First-principles data

Pd8Zn2In (C2/m) / DFT (r2SCAN) / plasma energy ħω_p 4.43 eV / square root of the mean-square Fermi velocity 6.02 ×10⁵ m/s / interconnect figure of merit ρλ 16.6 ×10⁻¹⁶ Ω m² / ħω_p,min 3.55 eV / ωp,max 5.02 eV / electrical resistivity times electron mean free path (ρ·λ) for transport along the best axis 13.7 ×10⁻¹⁶ Ω m²
Sc3Zr3FeSb2 (P-62m) / DFT (r2SCAN) / plasma energy ħω_p 2.12 eV / square root of the mean-square Fermi velocity 2.38 ×10⁵ m/s / interconnect figure of merit ρλ 28.6 ×10⁻¹⁶ Ω m² / ħω_p,min 1.57 eV / ωp,max 2.93 eV / electrical resistivity times electron mean free path (ρ·λ) for transport along the best axis 16.6 ×10⁻¹⁶ Ω m²
SrAuGe (P63/mmc) / DFT (r2SCAN) / plasma energy ħω_p 4.50 eV / square root of the mean-square Fermi velocity 6.37 ×10⁵ m/s / interconnect figure of merit ρλ 18.1 ×10⁻¹⁶ Ω m² / ħω_p,min 2.22 eV / ωp,max 5.28 eV / electrical resistivity times electron mean free path (ρ·λ) for transport along the best axis 14.0 ×10⁻¹⁶ Ω m²
PtAuZn2 (I4/mmm) / DFT (r2SCAN) / plasma energy ħω_p 7.78 eV / square root of the mean-square Fermi velocity 10.3 ×10⁵ m/s / interconnect figure of merit ρλ 9.85 ×10⁻¹⁶ Ω m² / ħω_p,min 6.99 eV / ωp,max 9.14 eV / electrical resistivity times electron mean free path (ρ·λ) for transport along the best axis 7.63 ×10⁻¹⁶ Ω m²
Ta2Fe3Pt4 (C2/m) / DFT (r2SCAN) / plasma energy ħω_p 3.33 eV / square root of the mean-square Fermi velocity 3.47 ×10⁵ m/s / interconnect figure of merit ρλ 16.9 ×10⁻¹⁶ Ω m² / ħω_p,min 2.92 eV / ωp,max 3.76 eV / electrical resistivity times electron mean free path (ρ·λ) for transport along the best axis 13.4 ×10⁻¹⁶ Ω m²
Y6AgIn3 (P21/m) / DFT (r2SCAN) / plasma energy ħω_p 1.56 eV / square root of the mean-square Fermi velocity 1.87 ×10⁵ m/s / interconnect figure of merit ρλ 41.5 ×10⁻¹⁶ Ω m² / ħω_p,min 1.35 eV / ωp,max 1.76 eV / electrical resistivity times electron mean free path (ρ·λ) for transport along the best axis 33.5 ×10⁻¹⁶ Ω m²
LaPtAl2Ge (I4mm) / DFT (r2SCAN) / plasma energy ħω_p 3.77 eV / square root of the mean-square Fermi velocity 6.60 ×10⁵ m/s / interconnect figure of merit ρλ 23.8 ×10⁻¹⁶ Ω m² / ħω_p,min 3.54 eV / ωp,max 3.88 eV / electrical resistivity times electron mean free path (ρ·λ) for transport along the best axis 23.6 ×10⁻¹⁶ Ω m²
Nb6Mo5Si (Immm) / DFT (r2SCAN) / plasma energy ħω_p 4.18 eV / square root of the mean-square Fermi velocity 4.40 ×10⁵ m/s / interconnect figure of merit ρλ 13.4 ×10⁻¹⁶ Ω m² / ħω_p,min 3.81 eV / ωp,max 4.63 eV / electrical resistivity times electron mean free path (ρ·λ) for transport along the best axis 10.8 ×10⁻¹⁶ Ω m²
LaCu2Ge2 (I4/mmm) / DFT (r2SCAN) / plasma energy ħω_p 4.99 eV / square root of the mean-square Fermi velocity 7.72 ×10⁵ m/s / interconnect figure of merit ρλ 15.6 ×10⁻¹⁶ Ω m² / ħω_p,min 4.90 eV / ωp,max 5.17 eV / electrical resistivity times electron mean free path (ρ·λ) for transport along the best axis 13.4 ×10⁻¹⁶ Ω m²
PtInGa4 (P21/m) / DFT (r2SCAN) / plasma energy ħω_p 5.80 eV / square root of the mean-square Fermi velocity 8.98 ×10⁵ m/s / interconnect figure of merit ρλ 14.0 ×10⁻¹⁶ Ω m² / ħω_p,min 4.60 eV / ωp,max 7.39 eV / electrical resistivity times electron mean free path (ρ·λ) for transport along the best axis 9.12 ×10⁻¹⁶ Ω m²
Fe3Ir8 (C2/m) / DFT (r2SCAN) / plasma energy ħω_p 3.17 eV / square root of the mean-square Fermi velocity 2.78 ×10⁵ m/s / interconnect figure of merit ρλ 14.8 ×10⁻¹⁶ Ω m² / ħω_p,min 2.81 eV / ωp,max 3.36 eV / electrical resistivity times electron mean free path (ρ·λ) for transport along the best axis 13.2 ×10⁻¹⁶ Ω m²
Y2RuGeSi (C2/m) / DFT (r2SCAN) / plasma energy ħω_p 2.13 eV / square root of the mean-square Fermi velocity 2.74 ×10⁵ m/s / interconnect figure of merit ρλ 32.3 ×10⁻¹⁶ Ω m² / ħω_p,min 1.75 eV / ωp,max 2.41 eV / electrical resistivity times electron mean free path (ρ·λ) for transport along the best axis 25.2 ×10⁻¹⁶ Ω m²
Ru2RhPt6 (C2/m) / DFT (r2SCAN) / plasma energy ħω_p 5.83 eV / square root of the mean-square Fermi velocity 3.73 ×10⁵ m/s / interconnect figure of merit ρλ 6.29 ×10⁻¹⁶ Ω m² / ħω_p,min 5.30 eV / ωp,max 6.57 eV / electrical resistivity times electron mean free path (ρ·λ) for transport along the best axis 4.94 ×10⁻¹⁶ Ω m²
CeAm5N6 (C2/m) / DFT (r2SCAN) / plasma energy ħω_p 1.36 eV / square root of the mean-square Fermi velocity 1.31 ×10⁵ m/s / interconnect figure of merit ρλ 37.7 ×10⁻¹⁶ Ω m² / ħω_p,min 1.27 eV / ωp,max 1.44 eV / electrical resistivity times electron mean free path (ρ·λ) for transport along the best axis 35.2 ×10⁻¹⁶ Ω m²
Ca3Ni7Zn2 (R-3m) / DFT (r2SCAN) / plasma energy ħω_p 2.62 eV / square root of the mean-square Fermi velocity 2.30 ×10⁵ m/s / interconnect figure of merit ρλ 17.5 ×10⁻¹⁶ Ω m² / ħω_p,min 2.39 eV / ωp,max 2.73 eV / electrical resistivity times electron mean free path (ρ·λ) for transport along the best axis 16.1 ×10⁻¹⁶ Ω m²
Ta11Nb (Cmmm) / DFT (r2SCAN) / plasma energy ħω_p 7.56 eV / square root of the mean-square Fermi velocity 5.66 ×10⁵ m/s / interconnect figure of merit ρλ 5.18 ×10⁻¹⁶ Ω m² / ħω_p,min 7.16 eV / ωp,max 8.20 eV / electrical resistivity times electron mean free path (ρ·λ) for transport along the best axis 4.38 ×10⁻¹⁶ Ω m²
ScZrCoCu (F-43m) / DFT (r2SCAN) / plasma energy ħω_p 4.41 eV / square root of the mean-square Fermi velocity 4.55 ×10⁵ m/s / interconnect figure of merit ρλ 12.0 ×10⁻¹⁶ Ω m² / transport spin polarisation 37 %
La2Ru2Si (C2/c) / DFT (r2SCAN) / plasma energy ħω_p 2.48 eV / square root of the mean-square Fermi velocity 2.90 ×10⁵ m/s / interconnect figure of merit ρλ 25.5 ×10⁻¹⁶ Ω m² / ħω_p,min 1.89 eV / ωp,max 2.90 eV / electrical resistivity times electron mean free path (ρ·λ) for transport along the best axis 19.8 ×10⁻¹⁶ Ω m²
ordered In0.75Ga0.25Te (I-42m) / r2SCAN+rVV10 / plasma energy ħω_p 0.45 eV / square root of the mean-square Fermi velocity 2.86 ×10⁵ m/s / interconnect figure of merit ρλ 742 ×10⁻¹⁶ Ω m² / ħω_p,min 0.37 eV / ωp,max 0.49 eV / electrical resistivity times electron mean free path (ρ·λ) for transport along the best axis 634 ×10⁻¹⁶ Ω m²
Er4Rh7Ge6 (Im-3m) / DFT (r2SCAN) / plasma energy ħω_p 2.80 eV / square root of the mean-square Fermi velocity 3.19 ×10⁵ m/s / interconnect figure of merit ρλ 21.8 ×10⁻¹⁶ Ω m²
Pd6CuGa (P4/mmm) / DFT (r2SCAN) / plasma energy ħω_p 5.26 eV / square root of the mean-square Fermi velocity 3.99 ×10⁵ m/s / interconnect figure of merit ρλ 8.45 ×10⁻¹⁶ Ω m² / ħω_p,min 5.22 eV / ωp,max 5.32 eV / electrical resistivity times electron mean free path (ρ·λ) for transport along the best axis 8.40 ×10⁻¹⁶ Ω m²
CaYPt2 (Pmn21) / DFT (r2SCAN) / plasma energy ħω_p 3.47 eV / square root of the mean-square Fermi velocity 5.50 ×10⁵ m/s / interconnect figure of merit ρλ 23.3 ×10⁻¹⁶ Ω m² / ħω_p,min 3.43 eV / ωp,max 3.51 eV / electrical resistivity times electron mean free path (ρ·λ) for transport along the best axis 22.5 ×10⁻¹⁶ Ω m²
BaMg2RhIn (P4/mmm) / DFT (r2SCAN) / plasma energy ħω_p 3.16 eV / square root of the mean-square Fermi velocity 4.52 ×10⁵ m/s / interconnect figure of merit ρλ 24.9 ×10⁻¹⁶ Ω m² / ħω_p,min 2.98 eV / ωp,max 3.49 eV / electrical resistivity times electron mean free path (ρ·λ) for transport along the best axis 20.2 ×10⁻¹⁶ Ω m²
MgAgAl3 (P21/m) / DFT (r2SCAN) / plasma energy ħω_p 5.77 eV / square root of the mean-square Fermi velocity 8.98 ×10⁵ m/s / interconnect figure of merit ρλ 14.5 ×10⁻¹⁶ Ω m² / ħω_p,min 5.48 eV / ωp,max 6.03 eV / electrical resistivity times electron mean free path (ρ·λ) for transport along the best axis 14.0 ×10⁻¹⁶ Ω m²